{"compound": "isolated Ag adatom on Cu(111) under 1.5% biaxial compressive strain", "method": "r2SCAN+rVV10", "d_min(adatom–Cu) at the saddle point of the lowest-energy hopping path [Å]": 2.48, "height h at the TS of the most favorable hop, above the top atom of the clean surface [Å]": 2.06, "Bader charge at the saddle point for the most favorable hop [e]": 0.04, "absolute Hirshfeld spin moment of the adatom at the saddle point of the easiest hop [μ_B]": 0.00}